Calculated properties

Q: What does HSE03 give for the (11-20) surface of In3Al2As5 [R3m] (4.2 Å film)?
A: The valence band maximum below the vacuum level is 5.66 eV.

Q: What does LDA give for Ca<sub>9</sub>Sn<sub>2</sub>GeO<sub>3</sub> [P-3m1, No. 164] (remark: doubtful: it includes the strain energy of another functional's geometry)?
A: The mixing enthalpy with respect to Pm-3m Ca<sub>3</sub>SnO and Pm-3m Ca<sub>3</sub>GeO is 2.697 meV/atom.